Calculated properties

V4CrMn [P4/mmm]; DFT-r2SCAN; density of states within about 0.4 eV of the Fermi level 0.857 states/eV per atom
HfNH [F-43m]; DFT-HSE06; calculated band gap 3.02 eV
Cr5Al [P4/mmm], (1 1 0) slab, 8.1 Å film; DFT-r2SCAN (remark: doubtful); net moment 0.61 μB per atom
NiSi (nickel monosilicide) [Pmmn], Pd-for-Ni substitution, 1 in 16; HSE12s; density of states within about 0.4 eV of the Fermi level 0.205 states/eV per atom
La2RhAs2 [P6_3/mmc], (10-10) slab, 11.0 Å film; DFT-HSE06; density of states within about 0.2 eV of the Fermi level 0.404 states/eV per atom
CaMnCl4, Al-for-Mn substitution in a sheet, 1 in 6; DFT-PBEsol; net spin moment of the cell 24 μB; largest spin moment on one atom 4.356 μB
U2PN2 [P-3m1], (10-11) slab, 11.6 Å film; PBEsol+SOC (remark: doubtful); surface energy 2.10 J/m²
HgTl2PbBr4 [C2/m]; evGW0@r2SCAN; calculated band gap 3.15 eV
Ba2CN2I2 [C2/m], (010) surface, 11.9 Å film; r2SCAN+SOC (remark: doubtful: it includes the strain energy of another functional's geometry); surface energy 0.28 J/m²
CaO2 [C2/c], (010) surface, 8.9 Å film; HISS; calculated band gap 3.87 eV
TiMoAuAl [Pmmm], Hf-for-Ti substitution, 1 in 8; DFT-PBEsol; density of states within about 0.4 eV of the Fermi level 0.649 states/eV per atom
TiRh2Sn [I4/mmm], Mn substituting for Ti, 1 in 8; optPBE-vdW (remark: doubtful: it includes the strain energy of another functional's geometry); substitution energy 1.24 eV
Ir8In [I4/mmm], Cu-for-Ir substitution (next to 2 In and 10 Ir), 1 in 24; DFT-r2SCAN; lattice constant a 8.267 Å; lattice constant c 3.887 Å; mean distance from the doped site to its 12 nearest neighbours 2.760 Å; change in volume per atom -0.375 %
HfTiP [P31m], Zr substituting for Hf, 1 in 9; DFT-HSE06; density of states within about 0.4 eV of the Fermi level 0.605 states/eV per atom
hexagonal tantalum disilicide, (11-20) slab, 5.6 Å film; DFT-PBEsol; density of states within about 0.2 eV of the Fermi level 0.638 states/eV per atom
Ba2Mg6In [C2/m], La substituting for Ba, 1 in 8; HISS; density of states within about 0.4 eV of the Fermi level 0.498 states/eV per atom